DFT results

## low-density a-InGaZnO$_{4}$ (ρ = 4.75 g/cm³), O atom (neighbours Ga at 1.82 Å (which has 3 O), Ga at 1.84 Å (4 O), In at 2.27 Å (5 O); 3.22 Å from the defect) at an O vacancy (charge +1; the missing O was bonded to 1 In, 2 Ga and 1 Zn; nearest metals Ga at 1.9 Å, Ga at 2.1 Å, In at 2.3 Å, Zn at 2.5 Å and Ga at 2.9 Å)
DFT-r2SCAN results
remark: not checked against measurements; a learned potential made the glass; this form is never the stable one in HSE06
isotropic ¹⁷O hyperfine coupling: -63.6 MHz
principal ¹⁷O hyperfine value (smallest in size): -51.8 MHz
principal ¹⁷O hyperfine value (middle in size): -52.8 MHz
principal ¹⁷O hyperfine value (largest in size): -86.0 MHz